Simulation summary

Compound  Functional  Remark  Result
melt-quenched amorphous Nb₀.₇₈La₀.₀₈Ta₀.₀₈Si₀.₀₆O₂.₃₉  r2SCAN+rVV10  a learned potential made the glass; this method failed its lab check; its conductivities tend to be low  harmonic (Allen-Feldman) thermal conductivity at 100 K 0.374 W/m-K; harmonic (Allen-Feldman) thermal conductivity at 150 K 0.503 W/m-K; harmonic (Allen-Feldman) thermal conductivity at 200 K 0.593 W/m-K; harmonic (Allen-Feldman) thermal conductivity at 250 K 0.658 W/m-K; harmonic (Allen-Feldman) thermal conductivity at 400 K 0.769 W/m-K; harmonic (Allen-Feldman) thermal conductivity at 500 K 0.805 W/m-K
melt-quenched amorphous Ti₀.₈₂Al₀.₁₈O₁.₉₁  r2SCAN+rVV10  a learned potential made the glass; this method failed its lab check; its conductivities tend to be low  harmonic (Allen-Feldman) thermal conductivity at 600 K 1.48 W/m-K
melt-quenched amorphous Sb₀.₅₉Te₀.₄₁  r2SCAN+rVV10  a learned potential made the glass; this method failed its lab check; its conductivities tend to be low  harmonic (Allen-Feldman) thermal conductivity at 100 K 0.153 W/m-K; harmonic (Allen-Feldman) thermal conductivity at 150 K 0.160 W/m-K; harmonic (Allen-Feldman) thermal conductivity at 200 K 0.162 W/m-K; harmonic (Allen-Feldman) thermal conductivity at 250 K 0.163 W/m-K; harmonic (Allen-Feldman) thermal conductivity at 400 K 0.164 W/m-K; harmonic (Allen-Feldman) thermal conductivity at 500 K 0.165 W/m-K
amorphous Si77Y23 oxynitride with 47% N  r2SCAN+rVV10  a learned potential made the glass; this method failed its lab check; its conductivities tend to be low  harmonic (Allen-Feldman) thermal conductivity at 600 K 1.11 W/m-K
melt-quenched amorphous Te₀.₃₅As₀.₃Ge₀.₂Sn₀.₁₅  r2SCAN+rVV10  a learned potential made the glass; this method failed its lab check; its conductivities tend to be low  harmonic (Allen-Feldman) thermal conductivity at 100 K 0.146 W/m-K; harmonic (Allen-Feldman) thermal conductivity at 150 K 0.152 W/m-K; harmonic (Allen-Feldman) thermal conductivity at 200 K 0.155 W/m-K; harmonic (Allen-Feldman) thermal conductivity at 250 K 0.156 W/m-K; harmonic (Allen-Feldman) thermal conductivity at 400 K 0.158 W/m-K; harmonic (Allen-Feldman) thermal conductivity at 500 K 0.158 W/m-K
melt-quenched amorphous Ge₀.₄₉Te₀.₃₂In₀.₁₉  r2SCAN+rVV10  a learned potential made the glass; this method failed its lab check; its conductivities tend to be low  harmonic (Allen-Feldman) thermal conductivity at 100 K 0.175 W/m-K; harmonic (Allen-Feldman) thermal conductivity at 150 K 0.187 W/m-K; harmonic (Allen-Feldman) thermal conductivity at 200 K 0.191 W/m-K; harmonic (Allen-Feldman) thermal conductivity at 250 K 0.193 W/m-K; harmonic (Allen-Feldman) thermal conductivity at 400 K 0.196 W/m-K; harmonic (Allen-Feldman) thermal conductivity at 500 K 0.197 W/m-K
melt-quenched amorphous Si₀.₈₄Ca₀.₀₉B₀.₀₇O₁.₈₈  r2SCAN+rVV10  a learned potential made the glass; this method failed its lab check; its conductivities tend to be low  harmonic (Allen-Feldman) thermal conductivity at 600 K 1.09 W/m-K
melt-quenched amorphous In₀.₃₅Zn₀.₂₅Ge₀.₂₁Sn₀.₁₉O₁.₅₇  r2SCAN+rVV10  a learned potential made the glass; this method failed its lab check; its conductivities tend to be low  harmonic (Allen-Feldman) thermal conductivity at 100 K 0.427 W/m-K; harmonic (Allen-Feldman) thermal conductivity at 150 K 0.552 W/m-K; harmonic (Allen-Feldman) thermal conductivity at 200 K 0.634 W/m-K; harmonic (Allen-Feldman) thermal conductivity at 250 K 0.691 W/m-K; harmonic (Allen-Feldman) thermal conductivity at 400 K 0.778 W/m-K; harmonic (Allen-Feldman) thermal conductivity at 500 K 0.804 W/m-K
melt-quenched amorphous C-Si-N (12 at.% Si and 10 at.% N, balance C, ρ = 2.851 g/cm³)  r2SCAN+rVV10  a learned potential made the glass; the alloy has partly unmixed; this method failed its lab check; its conductivities tend to be low  harmonic (Allen-Feldman) thermal conductivity at 600 K 2.35 W/m-K
melt-quenched amorphous silicon-nitrogen-hydrogen (77 at.% Si, 11 at.% N and 12 at.% H, ρ = 2.346 g/cm³)  r2SCAN+rVV10  a learned potential made the glass; this method failed its lab check; its conductivities tend to be low  harmonic (Allen-Feldman) thermal conductivity at 100 K 0.407 W/m-K; harmonic (Allen-Feldman) thermal conductivity at 150 K 0.540 W/m-K; harmonic (Allen-Feldman) thermal conductivity at 200 K 0.618 W/m-K; harmonic (Allen-Feldman) thermal conductivity at 250 K 0.665 W/m-K; harmonic (Allen-Feldman) thermal conductivity at 400 K 0.728 W/m-K; harmonic (Allen-Feldman) thermal conductivity at 500 K 0.746 W/m-K
melt-quenched amorphous Se₀.₆₄Te₀.₂₂Ga₀.₁₄  r2SCAN+rVV10  a learned potential made the glass; this method failed its lab check; its conductivities tend to be low  harmonic (Allen-Feldman) thermal conductivity at 100 K 0.136 W/m-K; harmonic (Allen-Feldman) thermal conductivity at 150 K 0.143 W/m-K; harmonic (Allen-Feldman) thermal conductivity at 200 K 0.145 W/m-K; harmonic (Allen-Feldman) thermal conductivity at 250 K 0.147 W/m-K; harmonic (Allen-Feldman) thermal conductivity at 400 K 0.148 W/m-K; harmonic (Allen-Feldman) thermal conductivity at 500 K 0.149 W/m-K
melt-quenched amorphous Si₀.₈₆Sr₀.₀₈Al₀.₀₆O₁.₈₉  r2SCAN+rVV10  a learned potential made the glass; the cells have voids; this method failed its lab check; its conductivities tend to be low  harmonic (Allen-Feldman) thermal conductivity at 100 K 0.450 W/m-K; harmonic (Allen-Feldman) thermal conductivity at 150 K 0.626 W/m-K; harmonic (Allen-Feldman) thermal conductivity at 200 K 0.749 W/m-K; harmonic (Allen-Feldman) thermal conductivity at 250 K 0.839 W/m-K; harmonic (Allen-Feldman) thermal conductivity at 400 K 1.00 W/m-K; harmonic (Allen-Feldman) thermal conductivity at 500 K 1.06 W/m-K